Calculated properties

monoclinic HfVSi2O7 (space group C2) by HISS => electron effective mass 0.72 mₑ
triclinic AlPO3Se (space group P1) by r2SCAN => electron effective mass 0.47 mₑ
Ge4I5Br3 (space group Cm) by rVV10 => electron effective mass 0.31 mₑ
tetragonal ordered K2Se0.5Te0.5 (space group P4/mmm) by PBEsol => electron effective mass 0.31 mₑ
trigonal PbH2CdO2Cl2 (space group P3m1) by PBEsol => electron effective mass 0.32 mₑ
trigonal Na3F2Cl (space group P-3m1) by PBEsol => electron effective mass 0.52 mₑ
rhombohedral Cs3PS3 (space group R3m) by r2SCAN => electron effective mass 0.69 mₑ
monoclinic Be3Hg2Se3Te2 (space group Cm) by LDA (remark: doubtful: the gap is so narrow that the bands may be inverted) => electron effective mass 0.10 mₑ
CsIrSe2 (space group R3m) by TM => electron effective mass 0.39 mₑ
monoclinic barium cadmium tin oxide (Ba3CdSn2O8) (space group Pm) by PBEsol => electron effective mass 0.34 mₑ
monoclinic lead cadmium telluride (PbCd3Te4) (space group Cm) by r2SCAN => electron effective mass 0.25 mₑ
tetragonal calcium lanthanum niobium oxide (Ca2LaNbO6) (space group I4/m) by r2SCAN => electron effective mass 0.97 mₑ